Computed values

AlN(0001) with θ(NH2) = 0.75 and θ(NH3) = 0.25 per top-layer Al atom, methoxo(methyl)bis(methylcyclopentadienyl)hafnium adsorbed, 1.00 nm² cell
functional: r²SCAN+rVV10
remark: the polar slab has an unscreened field
shortest adsorbate–surface H–N distance (H of the adsorbate, N of the surface): 2.50 angstrom
Bader charge of the adsorbate: -0.03 e

a-HfO2 with 6.7 F/nm², reaction Hf* + 4 F* + Zn(C2H5)2(g) → Hf vacancy + HfF3(C2H5)(g) + ZnF(C2H5)(g) at a top Hf atom (originally bonded to 5 F and 1 O), 1.19 nm² cell
functional: r²SCAN+rVV10
remark: this method missed its lab check on which materials etch; one patch of a glass that a learned potential made; the surface is metastable, as it has a lower form
overall reaction energy, normalized per atom removed: 5.34 eV

CH2NH adsorbed on the (10-12) facet of TaSi2 with Si as the terminating layer
functional: detailed balance with unit sticking on RPBE//rev-vdW-DF2
remark: the same calculation in rev-vdW-DF2 missed its lab check on binding energies; the surface itself rearranges
lg(k_des/s⁻¹) at T = 200 °C: 6.1
lg(k_des/s⁻¹) at T = 300 °C: 8.2
lg(k_des/s⁻¹) at T = 400 °C: 9.6

O-vacancy defect in a-In-Ga-Zn-O of metal composition In:Ga:Zn = 2:1:1 (atomic), 171-atom sample no. 6
functional: HISS + transition-state theory with r²SCAN prefactors
remark: a learned potential made the glass; not checked against measurements
log₁₀(D / cm² s⁻¹) in charge state +2 at 100 °C: -19.6
log₁₀(D / cm² s⁻¹) in charge state +2 at 200 °C: -15.9
log₁₀(D / cm² s⁻¹) in charge state +2 at 300 °C: -13.5
log₁₀(D / cm² s⁻¹) in charge state +2 at 400 °C: -11.9

amorphous SiOCN network in which 11% of the atoms are hydrogen (simulation cell Si40O40N18C10H14), reaction Si-N + NH3 → Si-NH2 + H-N of one molecule with one Si-N bond, at one 1.73 Å bond picked as typical, with the attacked Si bonded to 2 O, 1 N and 1 C, and the leaving N to 3 Si at angles of 116° and 118° to the bond
functional: transition-state theory on r²SCAN+rVV10
remark: not checked against measurements; the glass is a bond-switching model; may be several orders of magnitude too high; the attacked bond doesn't fully break; a higher saddle may lie on the way; no tunnelling or back reaction
log10 of the rate constant in s⁻¹ from the pre-reaction complex at 25 °C: -36.0
lg r at 25 °C (reaction frequency r per bond in s⁻¹, gas uptake equilibrated at 1 bar): -36.0

Pca2₁ Hf0.5Zr0.5O2 with 6.25% Ti on the cation sites, stress-free, one quasi-random Hf15Zr15Ti2O64 cell
functional: r²SCAN+rVV10
average dynamical charge of Ti, Born (transverse): 5.23 e
average dynamical charge of Hf, Born (transverse): 5.27 e
average dynamical charge of Zr, Born (transverse): 5.35 e
average dynamical charge of O, Born (transverse): -2.65 e

Sc + Sb system (two neutral atoms in free space), lowest electronic state found, spin-unrestricted
functional: scalar-relativistic r²SCAN
remark: spin-contaminated, so the true ground state's may differ
2M_S at R = 1.6 Å: 0.00
2M_S at R = 1.8 Å: 0.00

Ag substituting for Al at the Σ5 (310)[001] symmetric tilt grain boundary in CsCl-type RuAl, 1.18 solute atoms per nm²
functional: DFT (PBEsol)
remark: not checked against measurements
ΔE_seg, most stable site, referenced to the like site in bulk RuAl (negative for binding): -1.58 eV

low-cristobalite SiO2(101) surface with 4.9 F per 100 Å², etch step (*O)3SiF + HF(g) + NH3(g) → (*O)2SiF2 + *OH + NH3(g) (HF breaking the Si-O back bond, with NH3 as the proton's relay), 1.63 nm² cell
functional: r²SCAN+rVV10
remark: the saddle covers only a later part of the step
outward dipole moment of the cell at the TS relative to the unreacted surface: 0.61 e Å

cobalt in P6_3/mmc, decohesion at a (0001) layer of interstitial hydrogen atoms, 19.12 H per nm² or 1 per primitive cell of the plane, neutral cell, cut between atomic planes 1.98 Å apart
functional: DFT (PBEsol)
relaxed ΔW_sep per H atom (bulk-to-surface E_seg, negative if embrittling): -0.55 eV
relative change in relaxed work of separation with respect to the pure crystal: -33.2 %

wurtzite AlN with Sc on 33.3% of the cation sites, with the dopants filling adjacent basal planes in turn, stress-free, Al32Sc16N48 cell
functional: DFT (PBEsol)
clamped static relative permittivity perpendicular to the c axis: 10.26
ε33^S (static): 11.89

Si3Ge (P-4m2) with Al on 0.694% of the Si sites (2.5×10²⁰ cm⁻³), ordered alloy, periodic array of neutral dopants, site beside 2 Si and 2 Ge, at the undoped r2SCAN lattice, site symmetry mm2, no spin-orbit coupling
functional: LAK on r²SCAN geometries
remark: the same calculation in HSE06 missed its lab check; another form is close in energy, and other methods may prefer it
conductivity effective mass along c for the undoped host with rigid bands at the same hole concentration: 0.330 m₀
m*_opt ⊥ c (rigid-band model of the undoped host at the same hole density): 0.332 m₀

IGZO in P2/m, F–Al defect pair (F_i–Al_Ga), Ga and Zn ordered in rows, charge +2, spin 3/2, about C1 symmetry, nucleus: O with 1 Ga at 1.91 Å and 2 Zn at 2.04 Å, 5.87 Å from the atom with the most spin
functional: HSE06 hybrid DFT
local p-channel spin population (PAW-sphere projection): 0.582 electrons

gas-phase reaction Cr(CO)4 → Cr(CO)3 + CO
functional: ωB97M-V//PBE0-D3(BJ)
remark: this method missed its lab check; unsure, as CCSD(T) disagrees; a ground state's spin is unsure
bond strength as the dissociation enthalpy at T = 298 K: 125.5 kJ mol⁻¹
reaction Gibbs energy, ΔrG, at T = 298 K and p = 1 bar: 68 kJ mol⁻¹
reaction Gibbs energy, ΔrG, at T = 500 K and p = 1 bar: 28 kJ mol⁻¹
reaction Gibbs energy, ΔrG, at T = 700 K and p = 1 bar: -11 kJ mol⁻¹

the gas-phase dissociative electron attachment e⁻ + isoprene → CH3C(CH2)CCH2 + H⁻, parent molecule: 2-methyl-1,3-butadiene
functional: CCSD(T)//ωB97X-D3(BJ)
remark: not checked against measurements
0 K thermochemical threshold energy: 3.63 eV

amorphous Ga2O3, Ga atom (neighbours O at 1.82, 1.85, 1.88 and 1.88 Å; nearest metal Ga at 2.90 Å; 3.18 Å from the defect) at an O vacancy holding one H (charge 0; as H on metal; the missing O was bonded to 3 Ga; nearest metals Ga at 1.8 Å, Ga at 1.8 Å, Ga at 2.5 Å, Ga at 3.1 Å and Ga at 3.4 Å)
functional: LAK on r²SCAN geometries
remark: not checked against measurements; a learned potential made the glass; the isotropic part lacks core polarization; this form is never the stable one in HSE06
isotropic hyperfine coupling a_iso of gallium-69: 89.0 MHz
smallest-magnitude ⁶⁹Ga A-tensor principal value: 84.0 MHz
gallium-69 principal hyperfine parameter A of intermediate magnitude: 85.0 MHz
gallium-69 principal hyperfine parameter A of largest magnitude: 97.0 MHz

4H-SiC in P63mc, B on Si's site next to interstitial F, 4H polytype, charge 0, on the Si site with 4 C at 1.89 to 1.90 Å
functional: r2SCAN meta-GGA
q_Bader(C) for one atom 1.8 Å from the defect center: -2.55 e
q_Bader(C) for one atom 1.9 Å from the defect center: -2.61 e
q_Bader(C) for one atom 2.0 Å from the defect center: -2.61 e
q_Bader(C) for one atom 2.2 Å from the defect center: -1.52 e
q_Bader(Si) for one atom 2.8 Å from the defect center: 2.69 e
q_Bader(Si) for one atom 2.9 Å from the defect center: 2.69 e

electron-impact cracking of InHBr2 gas to InBr2⁺ + H + 2e⁻
functional: PBE0-D3(BJ)//ωB97X-D3(BJ)
remark: not checked against measurements
0 K thermochemical threshold energy: 10.47 eV

platinum incorporated at one Al lattice site 4.0 Å beneath the Al3Ta(110) surface (Al-terminated)
functional: RPBE on rescaled rev-vdW-DF2 geometries
remark: the same calculation in rev-vdW-DF2 missed its lab check on pure metals
reaction energy ΔE for host + Pt(s) → Pt-substituted host + Al(s): -0.06 eV

Si:Hf0.5Zr0.5O2 in the non-polar Pbcn phase, 18.8% Si on cation sites, stress-free, one quasi-random Hf13Zr13Si6O64 cell
functional: HSE06 on r²SCAN+rVV10 geometries
remark: not checked against measurements; the monoclinic phase is strongly distorted
relative energy (monoclinic phase = 0): 57.9 meV per formula unit

C2H6 adsorbed on Hf/N-terminated HfN(100)
functional: r²SCAN+rVV10//rev-vdW-DF2
remark: the same calculation in rev-vdW-DF2 missed its lab check; the program warned about an electronic state
adsorption energy E_ads (negative = bound): -0.40 eV
formation energy w.r.t. CH4(g) + H2(g): 0.40 eV

α-tungsten, W-vacancy-assisted migration of W-site Mg, path: the lowest for long-range travel
functional: DFT (PBEsol)
remark: this method missed its lab check
Em(ΔV/V0 = -1.5%, hydrostatic strain): 1.793 eV
Em(ΔV/V0 = +1.5%, hydrostatic strain): 1.754 eV
Em at -2% biaxial (110) in-plane strain, most favourable orientation: 1.706 eV
Em at +2% biaxial (110) in-plane strain, most favourable orientation: 1.692 eV
minimum hopping barrier among orientations at ε = -1% under uniaxial stress σ ∥ [100]: 1.768 eV
minimum hopping barrier among orientations at ε = +1% under uniaxial stress σ ∥ [100]: 1.759 eV

the gas-phase reaction CoCp(C4H6) → Co(C4H6) + Cp, C4H6: butadiene
functional: a collision-limit estimate on CCSD(T)//PBE0-D3(BJ)
remark: not checked against measurements; a ground state's spin is unsure; a large T1 diagnostic
common logarithm of an upper bound on the high-pressure-limit rate constant in s⁻¹ at 200 °C: -31.2
common logarithm of an upper bound on the high-pressure-limit rate constant in s⁻¹ at 300 °C: -22.0
common logarithm of an upper bound on the high-pressure-limit rate constant in s⁻¹ at 400 °C: -15.6

the aqueous cleavage of the Si-O bond of Si(NH2)(OH)2-OSiH3 (a cluster model of silicon oxynitride) by H3PO4, 3 further explicit waters, etchant at 1 mol/L, associative path
functional: LC-ωPBE-D3(BJ)/SMD//B3LYP-D4
remark: this method missed its lab check; probably overstates the barrier, as another protonated group would leave first
ΔG‡ at 25 °C (maximum rise in G from the reactants or any prior minimum): 68.8 kJ mol⁻¹
log10 of the Eyring rate constant per bond (s⁻¹) at 25 °C and 1 M etchant: 0.7

iridium monosilicide in Pnma, missing Ir atom (v_Ir)
functional: r²SCAN + transition-state theory with r²SCAN vibrations
remark: this method missed its lab check on diffusion in compounds; the perfect crystal would probably distort at 0 K; a lower path may exist; the crystal distorts easily, so it may depend on the cell
log10 Dd ∥ a (defect diffusivity in cm²/s, T = 300 °C): -27.8

F-loss channel forming AlF2⁻ in DEA to gaseous AlF3
functional: CCSD(T)//ωB97X-D3(BJ)
remark: not checked against measurements
0 K thermochemical threshold energy: 4.69 eV

germanium in Fd-3m, under a constant hydrostatic pressure of 8 GPa, in tension along [100], other stresses relaxed, stress and strain counted from the hydrostatic state
functional: r2SCAN meta-GGA
relative change in volume ΔV/V0 under 15% tensile strain: 6.7 %
relative change in volume ΔV/V0 under 17.5% tensile strain: 7.8 %
relative change in volume ΔV/V0 under 20% tensile strain: 8.9 %

Ru(C6H6)(tmm) adsorbed on Ru(0001) precovered with 12.6 O per nm², 1.59 nm² cell, tmm: trimethylenemethane
functional: RPBE//rev-vdW-DF2
remark: the same calculation in rev-vdW-DF2 missed its lab check on clean surfaces; includes a transfer of charge that depends on the cell, and is probably overstated; it binds differently on the clean surface
adsorption energy relative to that on the clean surface (positive = destabilized): -0.13 eV

(112) vanadium trialuminide surface in I4/mmm, axes: 3.8 × 3.8 × 8.3 Å
functional: r²SCAN+rVV10//rev-vdW-DF2
remark: not checked against measurements
work function Φ: 4.55 eV

alpha-Al2O3 in R-3c, Cl on O's site next to Cl on O's site, charge +2
functional: r2SCAN meta-GGA
q_Bader(Al) for one atom 3.3 Å from the defect center: 2.49 e
⟨q_Bader⟩ over 2 O atoms at 3.5 Å from the defect centre: -1.69 e
q_Bader(O) for one atom 3.7 Å from the defect center: -1.69 e
q_Bader(Al) for one atom 3.7 Å from the defect center: 2.49 e
q_Bader(O) for one atom 4.0 Å from the defect center: -1.67 e
q_Bader(Al) for one atom 4.3 Å from the defect center: 2.50 e

reaction Ir(EtCp)* + H* → Ir* + EtCpH* on Al/Ir-terminated IrAl(110), EtCpH: 1-ethylcyclopentadiene
functional: RPBE//rev-vdW-DF2
remark: a much lower path may exist; DFT didn't follow the whole path
activation energy Ea (reference: reactants adsorbed separately): 2.49 eV

MoF6 on unpassivated, bare Ir(111), coverage 0.98 per nm², intact
functional: vdW-DF2
remark: the same calculation in r2SCAN+rVV10 missed its lab check; partly dissociated, with a bond stretched by over 18%
adsorption energy (negative if bound): -0.20 eV